Calculated properties

- Pt(111) with adsorbed CCHCHCHCC: rev-vdW-DF2 shortest adsorbate-to-substrate C–Pt bond distance 1.98 Å, longest intra-adsorbate C-C bond length 1.42 Å, C–H bond length in the adsorbate 1.09 Å
- amorphous indium zinc oxide with an atomic In:Zn ratio of 1:5, In atom (bonded to 5 O; 3.41 Å from the defect) at interstitial H (charge -1; as a hydroxyl; nearest metals Zn at 2.0 Å, Zn at 2.3 Å, Zn at 2.5 Å, Zn at 2.5 Å and Zn at 2.8 Å): HSE06 on r2SCAN geometries (remark: such values missed their lab check, which had only other elements; a learned potential made the glass; it may ionize in a larger cell; metals trap two of the electrons, and in HSE06 such forms are almost never as stable as charge +1) ¹¹⁵In nuclear quadrupole coupling constant (C_Q) -134 MHz
- Ti(NMe2)4 adsorbed on W(110), with half a layer of O in threefold hollows (2×1), coverage 0.88 per nm², reacted: split into TiC6H18N3 (on O and W) and C2H6N (on W), 1 Ti-N bond opened: vdW-DF2 (remark: not checked against measurements; other products may be lower) reactive adsorption energy from the gas (negative if exothermic) -1.29 eV
- wurtzite aluminum nitride (space group P6$_{3}$mc, #186), Pt$_{\mathrm{Al}}$ defect, charge -2, spin 1/2, about C1 symmetry, nucleus: Al with 4 N at 1.80 to 1.91 Å, 3.0 Å from the atom with the most spin: r2SCAN on HSE06 geometries e²qQ/h of ²⁷Al -6.61 MHz, net unpaired spin inside the atomic Voronoi polyhedron 0.011 electrons
- cubic zinc selenide, V$_{\mathrm{Se}}$–In$_{\mathrm{Zn}}$ pair, charge +1, atom: In with 3 Se at 2.83 to 2.84 Å and 3 Zn at 3.55 to 3.62 Å, part of the defect: HSE06 ΔSCF on r2SCAN geometries (remark: such values missed their lab check, which had only other elements) In 3d core-level shift with respect to In_Zn in the +1 charge state -0.73 eV
- single interstitial Mg atom in a-HfO$_{2}$, E$_{F}$ halfway between the valence and conduction band edges: HSE06 on r2SCAN geometries (remark: not checked against measurements; a learned potential made the glass) most stable charge state 2 e
- baddeleyite (zirconia), Mg$_{\mathrm{Zr}}$–Ge$_{\mathrm{Zr}}$ pair, lowest-energy structure taken separately for each charge: HSE06 (remark: the pair may not be bound; its two charges lie on unlike sites or axes; not checked against measurements) (2-/4-) charge transition level above the VBM 4.12 eV, d(E$_{T}$ − E$_{V}$)/dp, -2/-4 level 42 meV/GPa, d[E$_{C}$ − ε(-2/-4)]/dP -46 meV/GPa
- A-lanthanum oxide, O$_{\mathrm{i}}$–Y$_{\mathrm{La}}$ pair, charge -1, spin 1/2, about Cs symmetry, nucleus: La with 7 O at 2.38 to 2.84 Å, 3.55 Å from the atom with the most spin, mean of 2 alike: PBEsol on HSE06 geometries (remark: this charge is never the stable one) net unpaired spin inside the atomic Voronoi polyhedron -0.001 electrons
- aqueous cleavage of the Si-P bond of SiH2(OH)-PH2 (a cluster model of phosphorus-doped silicon) by F⁻ with NH4⁺, 3 additional explicit water molecules, 1 M preassociated etchant, associative pathway: ωB97M-V/C-PCM//B3LYP-D4 (remark: this method missed its lab check; in ωB97M-V/SMD it lies below a neighboring minimum, so is no barrier from that side) ΔG(TS3, H transfer) vs. separated reactants at 25 °C 18.9 kJ mol⁻¹
- diamond cubic silicon (space group Fd-3m, #227), Ga$_{\mathrm{Si}}$–Al$_{\mathrm{Si}}$ pair, total magnetic moment 0 μB for q = 0 and 1 μB for q = -1: HISS (remark: such values missed their lab check) E$_{em}$^vert (e⁻ capture, initial q = 0) 0.36 eV, vertical optical ionization energy, electron to the conduction band, initial charge state -1 1.07 eV, vertical transition energy for radiative hole capture, initial charge state -1 0.35 eV, vertical photoionization energy for hole emission from charge state 0 1.05 eV
- a rearranged form of bare β-Si3N4(0001), after adsorbing 0.7 HF per nm², 1.50 nm² cell: r2SCAN+rVV10 (remark: from a provisional projection) average Si-N back-bond ICOHP before surface modification (bonds that stay intact, surface Si that receives 1 added F) -9.23 eV, back-bond strength as mean ICOHP after modification, intact Si–N bonds of surface Si bonded to 1 added F -7.93 eV
- solution-phase reaction HOCl + SiH(SiH$_{3}$)(OSiH$_{3}$)$_{2}$ → HCl + Si(OH)(SiH$_{3}$)(OSiH$_{3}$)$_{2}$ (solvent: water), 1 M in pure H2O, no dissociation, no explicit solvent waters: DLPNO-CCSD(T)/CBS//B3LYP-D4 plus ωB97M-V/SMD solvation (remark: checked against only a few measurements) ΔG$_{rxn}$ at 25 °C -369.9 kJ mol⁻¹
- single Rh adatom on α-cristobalite SiO2(101) with 4.9 NH2 per nm², unreacted with the surface: r2SCAN+rVV10 (remark: this method missed its lab check; the surface is metastable, as it has a lower form) atomic binding energy to the surface, referenced to the atom in vacuum (positive if bound) 2.23 eV
- amorphous oxide with a metal composition of In:Ga:Zn = 5:1:3, O atom (bonded to 4 In and 1 Zn; 3.16 Å from the defect) at an O vacancy holding two H (charge +2; as one H on metal and a hydroxyl; the missing O was bonded to 2 In and 2 Zn; nearest metals In at 1.9 Å, Zn at 2.1 Å, Zn at 2.2 Å, In at 2.6 Å and Zn at 3.7 Å): LAK on r2SCAN geometries (remark: such values missed their lab check; a learned potential made the glass) ¹⁷O NMR quadrupolar coupling parameter C_Q -2.12 MHz
- ordered Hf$_{0.5}$Zr$_{0.5}$O$_{2}$ (space group Pc, #7), Si$_{\mathrm{Hf}}$–Si$_{\mathrm{Hf}}$ pair, polar orthorhombic phase, alternating Hf and Zr (001) layers, charge state 0, C1 symmetry: RPBE at r2SCAN's lattice average Si–O bond length over 3 neighbors, defect's Si with the shorter nearest-O distance, 96-site supercell, single k-point 1.737 Å, ⟨d(Si–O)⟩ over 3 neighbours for the defect's Si with the longer nearest O separation (96-site supercell, one k-point) 1.756 Å
- reactant complex of the gas-phase ligand exchange Cu(dmap)2 + SiH3N(CH3)2 → Cu(N(CH3)2)(dmap) + SiH3OCH(CH2N(CH3)2)(CH3), doublet; dmap: 1-dimethylamino-2-propoxide: PBE0-D3(BJ)//ωB97X-D3(BJ) (remark: not checked against measurements) ΔH(298 K) relative to separated reactants -24.1 kJ mol⁻¹
- reaction Al(N(CH3)2)I* → Al(N(CH3)2)* + I* on Al/Cu-terminated θ-CuAl2(101): rev-vdW-DF2 (remark: this method missed its lab check; the surface itself rearranges) activation energy from the adsorbed reactant 0.32 eV
- OH-terminated amorphous InGaZnO$_{4}$ (6.9 OH nm⁻²), band of the torsion of OH bonded to Ga (one mode per cell) at the reacting site before the step O-H* + AlMe3 → O-AlMe2* + CH4, lateral cell size 1.2 nm²: PBEsol (remark: not checked against measurements; one small patch, and a learned potential made the glass; rough, from few k-points) IR intensity per cell summed over both in-plane directions 130 km/mol
- aminated m-HfO$_{2}$(001) carrying 3.8 μ2-NH$_{2}$ and 3.8 μ2-OH per nm², band of the rock of CH3 bonded to Si (mixed with the antisymmetric Si-C stretch of CH3 bonded to Si; the 2nd highest in wavenumber of 3 such; 2 modes per cell) at the reacting site after the step N-H* + SiMe3(NMe2) → N-SiMe3* + HNMe2, lateral cell size 1.1 nm²: rev-vdW-DF2 (remark: not checked against measurements; the product may have lower forms) infrared intensity per cell for polarization perpendicular to the surface 1.1 km/mol
- cubic ordered Ga$_{0.75}$Al$_{0.25}$P (space group P-43m, #215), Re$_{\mathrm{Ga}}$ defect, alloy with an ordered atomic arrangement: r2SCAN with HSE06 band edges ZPL of the conduction-band-to-defect transition (initial charge state +1) 1.65 eV, reorganisation energy λ for electron capture by a centre of charge +1 0.10 eV, photoluminescence linewidth at 300 K for recombination of a conduction-band electron with the defect in charge state +1 0.17 eV
- clean Si(001)-(2×1) under −1.5% biaxial strain, neutral Te atom on Si's site, 2.29 nm² slab cell: HSE06-D3(BJ)//r2SCAN+rVV10 (remark: r2SCAN+rVV10 missed its lab check; its electronic state is in doubt; may include the trapping of the dopant's carrier) second-layer (first subsurface layer) segregation energy, referenced to the ninth layer, negative if favourable -1.65 eV, segregation energy from the ninth to the third atomic layer (between the dimer rows), negative if favourable -0.81 eV, energy of the atom in the fourth layer between the dimer rows relative to the ninth layer -0.66 eV, segregation energy from the ninth to the sixth atomic layer, negative if favourable -0.32 eV
- amorphous gallium zinc oxide with an atomic Ga:Zn ratio of 1:1, Ga atom (bonded to 4 O; 2.53 Å from the defect) at interstitial H (charge +1; as a hydroxyl; nearest metals Ga at 2.4 Å, Ga at 2.5 Å, Ga at 2.6 Å, Zn at 2.9 Å and Zn at 3.1 Å): r2SCAN (remark: not checked against measurements; a learned potential made the glass; includes a lasting rearrangement of the glass; without the cell's charged background, about 0.2 eV higher per unit of positive charge; with the core hole its sign may differ) initial-state ΔBE(Ga 1s) vs. the Ga mean in the defect-free film 0.33 eV, initial-state gallium 1s core-electron binding energy minus that of the same atom without the defect 0.10 eV
- amorphous In-Zn oxide (In:Zn = 2:1), In atom (with a share of the trapped electrons; neighbours O at 2.20, 2.20, 2.25 and 2.30 Å; nearest metal Zn at 2.60 Å; 1.84 Å from the defect) at an O vacancy (charge 0; the missing O was bonded to 1 In and 2 Zn; nearest metals Zn at 1.7 Å, In at 1.8 Å, Zn at 2.4 Å, In at 3.5 Å and In at 3.5 Å): HSE06 ΔSCF on r2SCAN geometries (remark: not checked against measurements; a learned potential made the glass; includes a lasting rearrangement of the glass) core-electron binding energy shift ΔCEBE of In 3d from the In mean in the defect-free film -0.26 eV
- Al(CH3)2 adsorbed on Al-terminated γ-TiAl(110) precovered with 17.5 Al per nm², simulation cell of 1.37 nm² in the surface plane: optB88-vdW//rev-vdW-DF2 (remark: the same calculation in rev-vdW-DF2 missed its lab check on clean surfaces; an adsorbed state may be short-lived) ΔE$_{f}$ (vs. Al(s), CH$_{4}$(g), H$_{2}$(g)) 0.58 eV, change in adsorbate binding energy from the clean surface (positive = weakened, negative = strengthened) 0.16 eV